With GGA-PBEsol, we obtain for SbNbSe2Te2 [P-6m2] a near-Fermi-level density of states (DOS, window half-width ≈ 0.2 eV) of 0.662 states/eV per atom.
With GGA-PBE, we obtain for distrontium copper trioxide (Sr2CuO3) [No. 71] (at the lattice parameters of Sr2PdO3) a near-Fermi-level density of states (DOS, window half-width ≈ 0.2 eV) of 0.128 states/eV per atom.
With r²SCAN, we obtain for BaSb2 [P21/m] a near-Fermi-level density of states (DOS, window half-width ≈ 0.2 eV) of 0.096 states/eV per atom.
With GGA-PBE, we obtain for GeTaCSn [P3m1] a near-Fermi-level density of states (DOS, window half-width ≈ 0.2 eV) of 0.642 states/eV per atom.